rVV10 gives triclinic Al₂Sn₄O₁₁ (P1̄, #2) a conduction-band effective mass of 0.26 m₀.
DFT (LDA) predicts that InSbS3 (Cmc21) has a conduction-band effective mass of 0.27 m₀.
TASK predicts that tetragonal In₄AlPAs₄ (I4̄m2, #119) has a conduction-band effective mass of 0.08 m₀.
DFT (r2SCAN) gives NaCaTeI (R3m) a conduction-band effective mass of 0.59 m₀.
r2SCAN-L predicts that orthorhombic CrIn₂SbO₈ (Cmmm, #65) (remark: doubtful: the gap is so narrow that the bands may be inverted) has a conduction-band effective mass of 1.04 m₀.
DFT (r2SCAN) predicts that monoclinic NaLiZnSiSe₄ (Pc, #7) has a conduction-band effective mass of 0.31 m₀.
OFR2 gives AlGa4N5 (I4/m) (remark: doubtful) a conduction-band effective mass of 0.26 m₀.
TASK predicts that MgZn2S2Se (I-4m2) has a conduction-band effective mass of 0.25 m₀.
DFT (PBEsol) predicts that trigonal InGaAl₄P₆ (P3m1, #156) has a conduction-band effective mass of 0.38 m₀.
DFT (r2SCAN) predicts that orthorhombic CaSn₃PbS₅ (Imm2, #44) has a conduction-band effective mass of 0.22 m₀.
DFT (LDA) predicts that InAlGa2Se6 (Cm) has a conduction-band effective mass of 0.16 m₀.
DFT (PBEsol) gives rhombohedral RbBiSTe (R3m, #160) a conduction-band effective mass of 0.16 m₀.
DFT (PBEsol) predicts that trigonal CdZn₇S₇Se (P3m1, #156) has a conduction-band effective mass of 0.15 m₀.
r2SCAN+SOC predicts that CsYTlInI6 (R3) (remark: doubtful) has a conduction-band effective mass of 1.65 m₀.
DFT (r2SCAN) predicts that Ta2MoO8 (Cmm2) (remark: doubtful) has a conduction-band effective mass of 2.88 m₀.
DFT (LDA) gives orthorhombic MgCd₃SeTe₃ (Amm2, #38) a conduction-band effective mass of 0.07 m₀.
PBEsol+U predicts that CdZn3Se3Te (R3m) has a conduction-band effective mass of 0.10 m₀.
r2SCAN+D3(BJ)-ATM gives triclinic SiGe₃S₄Se₄ (P1, #1) a conduction-band effective mass of 1.23 m₀.
DFT (PBEsol) gives orthorhombic KCuTe (Cmcm, #63) a conduction-band effective mass of 0.41 m₀.
DFT (PBEsol) gives cubic potassium hexafluorotantalate(V) (Fm3̄m, #225) (remark: doubtful) a conduction-band effective mass of 7.33 m₀.
r2SCAN+rVV10 gives monoclinic InAlTeS₂ (Cm, #8) a conduction-band effective mass of 0.23 m₀.
DFT (PBEsol) gives orthorhombic BaMgN₁₂ (F222, #22) a conduction-band effective mass of 0.78 m₀.
mBEEF gives Hf2ZrSe4S2 (Cm) a conduction-band effective mass of 0.59 m₀.
v2-sregTM predicts that Ra2ScBiO6 (Fm-3m) (remark: doubtful) has a conduction-band effective mass of 0.38 m₀.
MS0 gives monoclinic CsH₂PO₃S (Cm, #8) a conduction-band effective mass of 0.44 m₀.
DFT (PBEsol) predicts that monoclinic GaAl₂NP₂ (Cm, #8) has a conduction-band effective mass of 0.36 m₀.
mTASK gives monoclinic CsKC₈N₆ (Cm, #8) (remark: doubtful) a conduction-band effective mass of 5.25 m₀.
DFT (r2SCAN) gives monoclinic Au₂HgSiS₂Se₂ (C2, #5) a conduction-band effective mass of 0.55 m₀.
DFT (PBEsol) predicts that monoclinic BaAg₂SiSTe₃ (Cm, #8) (remark: doubtful) has a conduction-band effective mass of 0.45 m₀.
r2SCAN+D3(BJ) predicts that hexagonal NaTaO₂ (P6₃/mmc, #194) has a conduction-band effective mass of 1.15 m₀.
PBEsol+U gives tetragonal NaCd₂GaO₄ (I4̄2m, #121) a conduction-band effective mass of 0.19 m₀.
mTASK predicts that cubic BeHg₃S₄ (P4̄3m, #215) has a conduction-band effective mass of 0.17 m₀.